DFT results

| compound | symmetry | method | result |
|---|---|---|---|
| NiAsO4 | I41md | r2SCAN+U | J_s 0.21 T |
| CaCuGe2O6 | C2/c | r2SCAN+U | J_s 0.089 T |
| CrOF3 | P41 | r2SCAN+U | J_s 0.20 T |
| CsPbMn2Cl8 | P-3 | r2SCAN+U+rVV10 | J_s 0.30 T |
| KCaPu2Br8 | P2/m | r2SCAN+rVV10 | J_s 0.30 T; spin polarization at E_F 100 % |
| CuMnIn2Se4 | I-42m | r2SCAN+rVV10 | J_s 0.25 T; spin polarization at E_F -53 % |
| Co6OF11 | C2 | r2SCAN+U | J_s 0.057 T |
| Mg2Rh3Te | P-3m1 | DFT (r2SCAN) | J_s 0.12 T; spin polarization at E_F 18 % |